DFT (PBEsol) gives BaOsF6 in R-3m (at 5 gigapascals) (remark: doubtful: the result may have an error that comes from the set-up or the analysis) a maximum local spin moment of 1.135 μB. HSE12 gives ZrCu4Zn in F-43m a volume of 13.9 Å^3/atom. LAK gives AgIn3N2Se2 in P-4m2 (remark: doubtful: it includes the strain energy of another functional's geometry) an enthalpy of formation of -0.28 eV per atom. DFT (PBEsol) predicts that V6PtAl in Pm-3 has a Poisson's ratio (Hill) of 0.297, a longitudinal wave speed cL in a polycrystal of 6.443 km s⁻¹, a vt (polycrystal) of 3.459 km s⁻¹ and a θD^el of 484.3 K. MS0 gives manganese silicon telluride in P-31c (remark: not the ground state; doubtful: it includes the strain energy of another functional's geometry) an enthalpy of formation of -0.22 eV per atom. r2SCAN meta-GGA predicts that Mg2ScCd in I4/mmm has a DOS within ~0.2 eV of EF of 0.445 states/eV per atom. r2SCAN meta-GGA predicts that BeCu2SnSe4 in C2 has an a-axis lattice constant of 7.913 Å, a b lattice parameter of 11.02 Å, a c-axis lattice parameter of 5.596 Å, a density ρ of 5.493 g cm⁻³ and an avg. NN distance rNN of 2.336 Å. DFT (PBEsol) gives lanthanum zirconium oxide in Fd-3m (remark: doubtful) a directionally averaged hole effective mass (harmonic mean) of 0.801 m0.